DFT results

Ti5Si2Bi2 [Cmce, No. 64] was studied in r²SCAN, where its absorption of a small sphere in water (400 to 700 nm) equals 14 μm²/μm³ and its absorption of a small sphere in water (700 to 1350 nm) equals 5.8 μm²/μm³. BaMnAgP [P4/nmm] was studied in r²SCAN, where its mean interband ε2 from 800 to 2500 nm equals 26. ordered Cs0.5Rb0.5SnSb [P3m1, No. 156] was studied in r²SCAN+rVV10, where its distance to the next valence band equals 0.71 eV. MnMo2S4 [C2/m, No. 12] was studied in r²SCAN, where its mean Bader charge (Mn) equals 1.26 e, its mean Bader charge (Mo) equals 1.25 e and its mean Bader charge (S) equals -0.94 e. Within r²SCAN, SbAsO4 [C2/c, No. 15] is found to have a nearest neighbours (As–O) of 1.83 Å and a nearest neighbours (Sb–O) of 1.95 Å. Within r²SCAN+rVV10, Ga2SnBi2 [P4/mbm, No. 127] is found to have a band centre from the Fermi level (filled shells, Sn 5p) of -2.54 eV, an electrons per atom (filled shells, Bi 6s) of 1.8, a band centre from the Fermi level (filled shells, Bi 6s) of -10.74 eV, an electrons per atom (filled shells, Bi 6p) of 3.0 and a band centre from the Fermi level (filled shells, Bi 6p) of -3.14 eV. Within r²SCAN, β-tellurium(VI) oxide is found to have a gap slope with pressure of 54.5 meV/GPa, a calculated gap slope with log volume of -5.69 eV, a calculated least direct gap slope with log volume of -6.17 eV and a hydrostatic bulk modulus of 104 GPa. Within r²SCAN, ordered Rb1.5K0.5TlH3 [P-3m1, No. 164] is found to have a distance to the next valence band of 1.29 eV. SrCoIrGe2 [I-4m2, No. 119] was studied in r²SCAN, where its nearest neighbours (Co–Ge) equals 2.41 Å, its nearest neighbours (Ir–Ge) equals 2.41 Å and its nearest neighbours (Sr–Ge) equals 3.26 Å. Within r²SCAN+rVV10, AgSnGeTe3 [P21/m] is found to have a states at the Fermi level per eV per atom of its element (Te 5p) of 0.39. Within r²SCAN, Sc4In [I4/mmm, No. 139] is found to have an energy of formation of -0.21 eV/atom. Within r²SCAN, MnSn3S6 [P21/m, No. 11] is found to have an elastic constant (C44) of 19.2 GPa, an elastic constant (C55) of 18.6 GPa, an elastic constant (C66) of 22.0 GPa, an elastic constant (C15) of -14.0 GPa, an elastic constant (C25) of -5.5 GPa and an elastic constant (C35) of -3.4 GPa. CdSnBi2 [Fm-3m, No. 225] was studied in r²SCAN+rVV10 (remark: elastically unstable), where its density equals 9.64 g/cm³. HgSe [P42/mnm] was studied in r²SCAN+rVV10, where its interband ε2 (0.5 eV) equals 4.3, its interband ε2 (0.75 eV) equals 4.0, its interband ε2 (1 eV) equals 3.7, its interband ε2 (1.25 eV) equals 3.5, its interband ε2 (1.5 eV) equals 3.5 and its interband ε2 (2 eV) equals 4.1. Within r²SCAN, Ca2Pt7Si12 [P-3] is found to have a reflectance (450 nm) of 48 %, a reflectance (550 nm) of 51 %, a reflectance (633 nm) of 49 % and a reflectance (650 nm) of 49 %. Within r²SCAN+rVV10, C6H4FeN3O4S [P-1, No. 2] is found to have an electrons per atom (filled shells, N 2p) of 2.5, a band centre from the valence band top (filled shells, N 2p) of -7.20 eV, an electrons per atom (filled shells, H 1s) of 0.7, a band centre from the valence band top (filled shells, H 1s) of -6.27 eV, an electrons per atom (filled shells, S 3p) of 4.2 and a band centre from the valence band top (filled shells, S 3p) of -3.51 eV.